Simulation summary

Ge2 Mn1 (space group I4/mcm) by rVV10 -> density of states within about 0.2 eV of the Fermi level 0.590 states/eV per atom, spin polarisation near the Fermi level -12.13 %, largest spin moment on one atom 1.762 μB, magnetocrystalline anisotropy (positive for an easy axis) -0.058 meV/atom, magnetocrystalline anisotropy per volume (positive for an easy axis) -0.609 MJ/m³, orbital moment of the most magnetic element 0.028 μB
Cr4 Ta3 (space group I4/mmm) by HSE06 -> density of states within about 0.2 eV of the Fermi level 0.667 states/eV per atom
In3 Ni4 Y2 (space group P$\bar{3}$m1) by GGA-PBEsol -> density of states within about 0.2 eV of the Fermi level 0.644 states/eV per atom
Mo5 Ta3 (space group Imm2), pressurized to 8 GPa by HSE06 -> density of states within about 0.2 eV of the Fermi level 0.393 states/eV per atom